Simulation summary

zinc-blende SiGe (space group F-43m), interstitial W, an ordered alloy, net spin 1 μB at charge +1 and 0 μB at charge 0 by HISS (remark: such values missed their lab check) => Franck–Condon shift dFC in charge state +1, from the geometry of charge state 0 0.11 eV, S (q = +1, from the q = 0 geometry) 6.2, effective phonon energy at charge +1, +1/0 configuration coordinate 17 meV, Franck–Condon shift dFC in charge state 0, from the geometry of charge state +1 0.11 eV, S (q = 0, from the q = +1 geometry) 5.5, effective phonon energy at charge 0, +1/0 configuration coordinate 19 meV
fragmentation of gaseous TeO2Cl2⁺ to TeOCl2⁺ and a neutral O atom by ωB97M-V//ωB97X-D3(BJ) (remark: not checked against measurements; unsure, as CCSD(T) disagrees) => D(0 K) 1.05 eV
regular Si-Si bond with added H near the interface of Si4O5N2 on Si(001), located in Si, interface 1 at a distance of 1.0 Å by r²SCAN (remark: one site in one model; the passivant doesn't stay bonded at the defect; not checked against measurements) => binding energy referenced to interstitial hydrogen 5.5 Å inside the silicon (positive when bound, Fermi level at the silicon valence band edge) 0.84 eV, E_bind w.r.t. interstitial H lying 5.5 Å into the Si (mid-gap Fermi energy in Si, positive for exothermic binding) 0.84 eV
amorphous Si40O40N18C10H14 cell representing SiOCN with 11 at.% H, reaction Si-N + H2O → Si-OH + H-N of one molecule with one Si-N bond, lowest obtained in a survey of bonds of the same type by r²SCAN+rVV10 (remark: barely checked against measurements; the glass is a bond-switching model; probably about 0.2 eV too low, to judge by coupled cluster on molecules; the attacked bond doesn't fully break) => relative TS energy ΔETS (w.r.t. the gas-phase reactant and guest-free glass) 0.11 eV
RhNiP (space group P-62m, hexagonal), crystal structure from r2SCAN by LAK + Boltzmann transport with a constant mean free path (remark: the same calculation in r2SCAN missed its lab check; the mean Hall coefficient's sign depends on the scattering that is assumed) => low-field Hall coefficient R0 for H ∥ a at T = 295 K 5.93 ×10⁻¹⁰ m³/C, ordinary Hall coefficient R0 in the low-field limit (T = 295 K, H ∥ c, negative for electrons) 1.58 ×10⁻¹⁰ m³/C, direction-averaged initial slope dρ_H/dB of the ordinary Hall resistivity at 295 K (negative if electron-like) 4.48 ×10⁻¹⁰ m³/C
bare Mo(110), reaction Mo(CO)6 → Mo(CO)6* (between the inhibitors) at a full inhibitor layer of trimethylamine (bound by NMe3 → C3H8N* + ½ H2; 3.3 per nm²), 1.54 nm² cell by optB88-vdW//r²SCAN+rVV10 (remark: not checked against measurements) => energy change of reaction from isolated reactants to adsorbed products -1.98 eV
the aqueous cleavage of the Si-Si bond of Si(SiH3)2(OH)-SiH3 (a cluster model of silicon) by water (helped by NH3), 3 further explicit waters, etchant at 1 mol/L, associative path by LC-ωPBE-D3(BJ)/SMD//B3LYP-D4 (remark: this method missed its lab check; rough, as its top isn't a saddle) => largest free energy barrier at 25 °C measured from the reactants or any preceding minimum 93.0 kJ/mol, lg(k/s⁻¹) per bond from Eyring theory at 25 °C and c(etchant) = 1 mol/L -3.5
the reaction CH3C(C)CHC(CH3)CO* → CH3C(C)CHCCH3* + CO* on Ru(0001) by rev-vdW-DF2 (remark: not checked against measurements) => ΔE of reaction with adsorbates at infinite separation -0.22 eV
HfZrO4 (space group Pc), Al on Hf's site, polar orthorhombic phase, Hf and Zr in alternate (001) planes, charge 0, spin 1/2, about C1 symmetry, nucleus: O with 1 Hf at 2.02 Å and 2 Zr at 2.02 to 2.12 Å, 2.81 Å from the atom with the most spin by HSE06 (remark: a lower, rearranged state exists) => l = 1 component of the spin population in the atom's PAW sphere 0.013 electrons
transformation of CH3C(O)OOH plus SiH2(OH)(GeH3) into CH3COOH plus SiH2(OH)(OGeH3) under aqueous conditions, purely implicit solvation in pure water, undissociated molecules at 1 M by ωB97M-V/SMD//B3LYP-D4 (remark: checked against only a few measurements) => reaction Gibbs energy ΔrG at 25 °C -464.9 kJ/mol, ΔrE (electronic) -471.9 kJ/mol
gas-phase dissociative electron attachment e⁻ + 2-C4F6 → CF3CCCF2⁻ + F, parent molecule: hexafluoro-2-butyne by B2GP-PLYP-D3(BJ)//ωB97X-D3(BJ) (remark: not checked against measurements) => 0 K thermochemical threshold energy 2.70 eV
the gas-phase dissociation nacnac⁻ → CH3NC(CH3)CHC(CH3)N⁻ + CH3, parent molecule: the neutral radical of the N,N'-dimethyl-2,4-pentanediiminato ligand by ωB97M-V//ωB97X-D3(BJ) (remark: not checked against measurements) => D(0 K) 2.89 eV
the reaction SiF* → F* + Si* on Si-terminated Mo3Si(110) by rev-vdW-DF2 => dTS(F-Si), breaking bond 1.85 Å, ν_imag of the transition state (magnitude, slab frozen) 149 cm^-1, q_Bader(ads) at the TS -0.48 e, ZPE correction to Ea,fwd -0.03 eV
low-cristobalite SiO2 (101) facet terminated by single silanols at 4.9/nm², N atom (in C6H16NSi; bonded to 2 C and Si; accepting an H bond from O) of the adsorbed product of the step O-H* + SiMe3(NEt2) → O-SiMe2(NEt2)* + CH4, surface coverage 0.61 nm⁻² by r²SCAN ΔSCF on r²SCAN+rVV10 geometries (remark: its lab check passed, but had no case like this; the product may have lower forms) => N 1s binding energy (referenced to the vacuum level of the adsorbate-free surface, calibrated to one measured line) 404.20 eV
amorphous SiBCN with 8% H (modelled as Si28B24N54C8H10), reaction Si-N + NH3 → Si-NH2 + H-N of one molecule with one Si-N bond, at one 1.71 Å bond picked for a low transition state, with the attacked Si bonded to 2 N and 1 C, and the leaving N to 3 Si at angles of 112° and 114° to the bond by r²SCAN+rVV10 (remark: this method missed its lab check on reaction energies; the glass is a bond-switching model; this glass's gap and easiest reactions may be those of defects; the attacked bond doesn't fully break) => Gibbs free energy of reaction at 25 °C with each gas at 1 bar -0.37 eV, Gibbs free energy of reaction at 400 °C with each gas at 1 bar 0.28 eV, Gibbs free energy of reaction at 900 °C with each gas at 1 bar 1.11 eV
gas-phase reaction PtF5 → PtF4 + F by a collision-limit estimate on CCSD(T)//PBE0-D3(BJ) (remark: not checked against measurements; spin-orbit coupling is treated only roughly; the program warned about an electronic state) => common logarithm of an upper bound on the high-pressure-limit rate constant in s⁻¹ at 200 °C 0.0, common logarithm of an upper bound on the high-pressure-limit rate constant in s⁻¹ at 300 °C 2.9, common logarithm of an upper bound on the high-pressure-limit rate constant in s⁻¹ at 400 °C 4.9